Compound & Symmetry & Functional & net magnetization [μB per atom] & experimental value \\
\hline
rhombohedral BiFeO3 & R3c & hybrid DFT (HSE06) & 0.0 & BiFeO3 (perovskite): saturation moment per atom = 0.01 μB (in a saturating field, 5 K, weak ferromagnetism of canted antiferromagnet, epitaxial film, SQUID magnetometry) \\
Cs3VTe4 & I-43m & DFT (r2SCAN) & 0.0 & - \\
La3SbSe3 & C2 & HSEsol & 0.0 & - \\
BaLu2HfO6 & R3 & DFT (r2SCAN) & 0.0 & - \\
NaRu3IrO8 & Cm & DFT (r2SCAN) & 0.0 & - \\
EuCoGa2 & Cmcm & DFT (r2SCAN) & 1.6 & - \\
Ta2Te3 & C2/m & rev-vdW-DF2 & 0.0 & - \\
Rb3Au6Hg & Cmmm & DFT (r2SCAN) & 0.0 & - \\